Simulation summary

| Crystal | Symmetry | Case | Functional | Result | expt. |
|---|---|---|---|---|---|
| α-AlCl4Cu | - | - | r2SCAN | static dielectric constant 4.5 | - |
| rhombohedral Ca2ISb | R-3m, no. 166 | - | r²SCAN+rVV10, harmonic | maximum phonon wavenumber at the r2SCAN level 226 1/cm; wavenumber of the largest imaginary mode at the r²SCAN level (written as negative, 0 if absent) 0 1/cm; lowest Γ-point optical phonon frequency (r2SCAN, negative if imaginary) 54 1/cm; Sb phonon band center from r2SCAN 104 1/cm; one-dimensional root-mean-square displacement of antimony at 0 K from r2SCAN 0.042 angstrom; Sb-sublattice mean force constant at the r2SCAN level 100 N/m | - |
| trigonal Ba3Lu2MoO9 | P-3m1, no. 164 | - | HSE06 | calculated electronic band gap 3.09 eV | - |
| Ag3SCl | R3m | - | HSE06 | calculated electronic band gap 0.00 eV | - |
| α-CTa2 | P-3m1, no. 164 | - | PBEsol, quasi-harmonic to first order | average linear thermal expansion coefficient at 300 K (PBEsol) 4.2 ppm/K; PBEsol mean coefficient of linear thermal expansion (CLTE) between 300 and 1000 K 4.9 ppm/K; GGA-PBEsol mean Grüneisen coefficient at 300 K 1.41 | linear thermal expansion coefficient = 7.8 10⁻⁶/K |
| RaSn2P2 | P42mc | temperature: 300 | Boltzmann equation in PET-MAD, on a structure that the potential relaxed and DFT didn't | relative coherence contribution to the lattice thermal conductivity at 300 K (BTE, machine-learned potential) 13 %; proportion of heat-carrying phonon scattering due to 4-phonon interactions at 300 K (Peierls-Boltzmann equation, machine-learning force field) 21 %; κ-weighted median phonon MFP (MLIP, BTE, 300 K) 26.3 nm | - |
| orthorhombic AlCa2NaSi2 | Ibam, no. 72 | - | r²SCAN+rVV10 | net spin moment 0.00 Bohr magnetons per atom | - |
| cubic Rh2S | Fm-3m, no. 225 | - | PBEsol | formation enthalpy -0.22 eV atom⁻¹ | - |
| orthorhombic PRu2 | Pnma, no. 62 | - | r2SCAN | calculated electronic band gap 0.00 eV | - |
| hexagonal NbS2Sn | P63/mmc, no. 194 | - | rev-vdW-DF2 | net spin moment 0.00 Bohr magnetons per atom | - |
| rhombohedral MgO6Sn2W | R3m, no. 160 | - | HSE06 | net spin moment 0.00 Bohr magnetons per atom | - |
| tetragonal Al5Li3Mo2 | P4/mmm, no. 123 | - | PBE | calculated density 3.78 g/cc; formation energy with respect to competing phases 149 meV atom⁻¹; energy of cohesion 3.56 eV atom⁻¹; DOS at E_F 0.52 per eV per atom | - |